Calculated properties

We ran HSE06 on an O vacancy in amorphous Ga-Zn oxide (Ga:Zn = 1:1) (mean over 5 sites with 1 Ga + 3 Zn around the O site) (remark: a learned potential made the glass; not checked against measurements) and found that its minimum one-hop energy barrier for vacancy migration, charge +2 is 0.83 eV.

When Al on Ga's site next to a vacancy of Ga in wurtzite GaN [P63mc] (in the lowest form on its migration path) is calculated with r2SCAN (remark: a rival form or path lies close; not checked against measurements), the relaxation volume at charge -3, Fermi level at the top of the valence band is 2.3 Å^3 and the defect relaxation volume in charge state -3 at EF = E_CBM is -14.9 Å^3.

When N at the O position next to a Zn vacancy in B4 ZnO (charge -2, spin 1/2, about Cs symmetry, nucleus: N with 3 Zn at 1.90 to 1.91 Å, part of the defect and with the most spin) is calculated with r2SCAN on HSE06 geometries (remark: in a test radical the isotropic part was over 25% off the all-electron value), the a_iso(¹⁴N) is 64.7 MHz and the ¹⁴N anisotropic hyperfine constant b (A∥ = a + 2b) is 38.8 MHz.

We ran r2SCAN on Mg at the Ga position in GaInZnO₄ [R3m, no. 160] and found that its Bader charge on Mg for defect charge state q = -1 is 1.75 e.